{"compound": "Si dangling bond (backed by three O) with As in place of the Si near the interface of SiO2 on Si0.5Ge0.5(001) strained to Si", "system": "3.2 Å into the amorphous SiO2 from interface 2", "method": "DFT (r2SCAN)", "remark": "one site in one model; not checked against measurements", "passivation reaction energy (negative if exothermic) exchanging atoms with grey As and Si (Fermi level at mid-gap of Si0.5Ge0.5) [eV]": 1.96}
{"compound": "Si dangling bond (backed by two O and one Si) with As in place of the Si near the interface of SiO2 on Si0.75Ge0.25(110) strained to Si", "system": "1.4 Å into the amorphous SiO2 from interface 1", "method": "DFT (r2SCAN)", "remark": "one site in one model; not checked against measurements", "passivation reaction energy (negative if exothermic) exchanging atoms with grey As and Si (Fermi level at mid-gap of Si0.75Ge0.25) [eV]": 1.28}